First-principles data

[optB88-vdW] PbMoO3 in Pm-3m, at 20 gigapascals: volume = 12.0 Å^3/atom
[PBE] In2Ga2NSb3 in R3m: volume = 28.6 Å^3/atom
[PBE] Cd3ZnO4 in C2/m: volume = 12.7 Å^3/atom
[PBEsol] rhombohedral CsGeBr3: volume = 33.0 Å^3/atom